According to r2SCAN+rVV10, perovskite SrTiO₃ with 2 Y substituting for Ti and 1 O vacancy per 8 formula units (lowest-energy config. found, stress = 0, SG P1, pseudocubic a ≤ b ≤ c) (remark: not checked against measurements) has a unit cell parameter a of 3.987 Å, a unit cell parameter b of 3.987 Å, a cell length c of 4.056 Å, a V_cell/Z of 64.47 Å³, a mean octahedron–anion–octahedron bond angle of 160.9 ° and a maximum deviation of the cell angles from 90° of 0.2 °.